Computed values

PET-MAD-S 1.6 (machine-learned potential) predicts that ZrNb3N4 [Pm-3m] (remark: doubtful: the cell and its end members may not have kept one structure) has an energy of mixing from ZrN and NbN in the Fm-3m structure of 25.46 meV/atom.